Calculated properties

Ba2NbO6Tb in I4/m by r2SCAN meta-GGA => mean phonon frequency (Ba) 93 cm-1, mean phonon frequency (Tb) 150 cm-1, mean phonon frequency (Nb) 250 cm-1, mean phonon frequency (O) 358 cm-1
ordered ZnSiSb0.5As1.5 in C2 by r2SCAN meta-GGA => vibrational free energy (50 K) 37 meV/atom, vibrational free energy (100 K) 34 meV/atom, vibrational free energy (200 K) 16 meV/atom, vibrational free energy (298 K) -11 meV/atom, vibrational free energy (600 K) -137 meV/atom, vibrational free energy (1000 K) -362 meV/atom